| Crystal | System | Theory | Remark | Result |
|---|---|---|---|---|
| α-cristobalite SiO2(101) with a surface Cl concentration of 4.9 × 10¹⁴ atoms/cm² | etch step (*O)3SiCl + HF(g) + NH3(g) → (*O)3SiF + HCl(g) + NH3(g) (HF replacing Cl, with NH3 as the proton's relay), A_cell = 1.63 nm² | RPBE//r²SCAN+rVV10 | not checked against measurements | E_coads (both molecules before reaction, negative when bound) -0.25 eV; energy of the separated products relative to the separated reactants -0.59 eV |
| Si(100)-(2×1), with one H on each dimer atom | etch step (*Si)2(*SiH)SiH + H2O(g) + H2O(g) → (*Si)2(*SiH)Si(OH) + H2(g) + H2O(g) (H2O replacing H, with a second H2O as the proton's relay), 1.18 nm² cell | r²SCAN+rVV10 | not checked against measurements | E_coads of both molecules before reaction (negative if bound) -0.66 eV; net reaction energy including product desorption, relative to the separated reactants -0.60 eV; ΔE from separated reactants to adsorbed products, prior to desorption -1.07 eV; desorption energy (E_des) of both product molecules 0.47 eV |